At the mBEEF level, MgPbSe₂ (Pmmn, no. 59) (applied [010]–[100] shear of +3%) shows a calculated band gap of 1.5 eV.
According to HISS, MoZnN₂ (P6̄m2, no. 187) has a calculated band gap of 0.0 eV.
According to PBEsol, Cu2HgSnSe4 (Amm2) has a density of states within about 0.4 eV of the Fermi level of 0.325 states/eV per atom and an energy relative to the I-42m order of 42.54 meV/atom.
According to r²SCAN, ordered SnS₀.₅Se₀.₂₅Te₀.₂₅ (R3m, no. 160) has a calculated band gap of 0.3 eV.
According to HSE06, SnHf₄Se₈Te₂ (P3m1, no. 156) has a calculated band gap of 0.0 eV.
At the SevenNet-l3i5 (machine-learned potential) level, Sc6SnGeTe4 (C2/m) shows a lowest optical phonon at the zone centre (negative if imaginary) of 48.94 cm⁻¹.
At the GLLB-SC level, B₂O₃-I (uniaxial strain ε = +3% along [0001]) (remark: doubtful) shows a hole mass (harmonic mean over directions) of 4.317 m_e.
At the r2SCAN+rVV10 level, CoNb₇ (Im3̄m, no. 229) shows a net moment of 0.1 μB/atom.